crystal	case	method	remark	electron barrier shift (positive for an increase in effective work function) [eV]
interstitial F in a stack of amorphous HfO2 and amorphous SiO2 between TiN(001) electrodes with 1.7 more O per nm²	2.0 Å from the electrode's outer plane at interface 2 (with the amorphous SiO2), 8.6×10¹³ per cm²	r2SCAN	one site in one model; only its sign was checked against measurements	0.11